ordered Zr0.5Ti0.5C (space group R-3m), Hf replacing Zr, 1 out of 7; DFT (PBEsol); density of electronic states g(E) within roughly 0.4 eV on either side of the Fermi level: 0.170 states/eV per atom
ordered GaSe0.5S0.5 (space group P-6m2), Cl replacing S, 1 out of 8; rev-vdW-DF2 (remark: doubtful: the moment doesn't fit the electron count, so bands are partly filled on this k-mesh); total spin magnetic moment of the cell: 0.667 Bohr magnetons; largest on-site spin moment: 0.051 Bohr magnetons
Al4CoRhRu2 (space group Cmmm); DFT (PBE); density of electronic states g(E) within roughly 0.4 eV on either side of the Fermi level: 0.482 states/eV per atom
AuCuF2O4 (space group C2), free-standing 2D crystal, 1 monolayer; r2SCAN+D3(BJ); ionization potential: 7.29 eV
Sn2S3Se (space group Cm), sheet, 1 layer; PBE+D3(BJ); orientationally averaged effective hole mass (harmonic average): 0.468 m_e
AsMgPSi (space group I2_12_12_1); PET-OMat-S (machine-learned potential); transverse wave speed cT in a polycrystalline solid: 3.260 km s⁻¹; θD from the mean sound velocity: 383.2 K
Ge2HfSc2Sr (space group I4mm); DFT (PBE); lattice parameter a: 4.227 Å; unit-cell parameter c: 16.05 Å
Sb2Th (space group Cmme), neutral vacancy on the Th sublattice, 24-atom simulation cell, +1.5% equibiaxial strain parallel to (110); DFT (PBEsol); mean outward NN displacement Δr around the defect: -0.017 Å; maximum atomic displacement in the host lattice: 0.048 Å
(110) ordered Si0.5Sn0.5 surface (space group F-43m), d_slab = 8.5 Å, hydrogen termination; DFT (PBEsol); ionization potential: 4.55 eV
GaSSeTl, neutral vacancy on the Se sublattice in a sheet, supercell of 36 atoms; DFT (PBE); thickness t measured between outermost atomic centres: 5.293 Å; mean outward NN displacement Δr around the defect: -0.240 Å; maximum atomic displacement in the host lattice: 0.906 Å
(010) CoIn2Na3O6 surface (space group C2/m), 9.4 Å thick; HSE06 hybrid DFT; calculated direct band gap: 2.929 eV
Co3NiSi4 (space group P2_1); DFT (PBE); closest atom–atom distance: 2.294 Å
Si (space group Cmcm), neutral interstitial H atom, 32-atom simulation cell, +1% equibiaxial strain parallel to (11-20); optB88-vdW; calculated width of the largest electronic gap close to EF: 0.362 eV; calculated energy of the lowest unoccupied state relative to the highest occupied state: 0.000 eV [measured: undoped Si (crystalline, Fd-3m): band gap 1.1 eV]
(111) Tl surface (space group Im-3m), 12.6 Å thick; DFT (PBEsol) (remark: doubtful); density of electronic states g(E) within roughly 0.2 eV on either side of the Fermi level: 0.495 states/eV per atom
(110) tetragonal BaO2 surface (space group I4/mmm), 8.0 Å thick; HSE06@PBE (remark: doubtful: the cell, or its vacuum, may be too small for this result); calculated E_gap: 3.71 eV
(001) HfN3Zr2 surface (space group Immm), 19.3 Å thick; vdW-DF-cx; work function Φ: 2.35 eV
Ba2ZrNbO6 (space group Fm-3m), Sb substituting for Nb, 1 in 4; DFT (PBE); density of electronic states g(E) within roughly 0.4 eV on either side of the Fermi level: 0.145 states/eV per atom
MgHg4Te5 (space group I-4m2), (100) surface, 6.9 Å film; DFT (PBEsol); ionization potential: 4.91 eV
(11-20) alpha-B2Mo surface (space group P6/mmm), 7.6 Å thick; r2SCAN+rVV10; density of electronic states g(E) within roughly 0.2 eV on either side of the Fermi level: 0.617 states/eV per atom
(001) CrB-type SiZr surface, 13.2 Å thick; DFT (PBE); surface energy per unit area: 1.77 J/m2
(10-10) MgNa2Pb surface (space group P6_3/mmc), 4.5 Å thick; DFT (PBE); calculated direct band gap: 0.155 eV
Sc2AlN3, (001) film, about 13 Å thick, with Y for the outermost Sc; DFT (PBE); mean nearest-neighbour distance: 2.105 Å; thickness t measured between outermost atomic centres: 11.09 Å; distance from a substituted site to the nearest host atom in the film: 2.224 Å
As2In5PSb2 (space group R3m); PET-MAD-S 1.6 (machine-learned potential); bulk modulus K: 51 GPa
InSc2, film with its surfaces parallel to the (10-10) planes, t ≈ 9 Å, outermost Sc atoms replaced with La; DFT (PBEsol); work function Φ: 2.78 eV
Pb6SSeTe4 (space group Cmmm); DFT (PBEsol); bulk modulus K: 47 GPa
zinc-blende ScN (space group F-43m), neutral Sc vacancy, 32-atom cell, N-rich; DFT (PBE); formation energy: 6.14 eV
WMoTe4 (space group Pmma); r2SCAN meta-GGA (remark: doubtful); orientationally averaged effective hole mass (harmonic average): 0.594 m_e
SSb2SeTe (space group R3m), free-standing 2D crystal, 1 monolayer; PBE+D3 (remark: doubtful: it includes the strain energy of another functional's geometry); E_f: -0.13 eV/atom
Al2As2InP (space group I-4m2); DFT (PBEsol); lowest Γ-point phonon frequency excluding acoustic modes (imaginary reported as negative): 62.33 cm^-1
(110) thortveitite-type O7Sc2Si2 surface, 15.4 Å thick; DFT (PBE); electron affinity (EA): 3.20 eV
NiRuSi2Zr (space group I-4m2), neutral vacancy on the Ni sublattice, supercell of 25 atoms; DFT (PBE); mean outward NN displacement Δr around the defect: -0.239 Å; maximum atomic displacement in the host lattice: 0.240 Å
high-temperature tetragonal NbO5P, neutral interstitial O, 28-site supercell, all Δμ = 0 relative to the elemental phases; optB88-vdW (remark: doubtful: it includes the strain energy of another functional's geometry); formation energy: 1.54 eV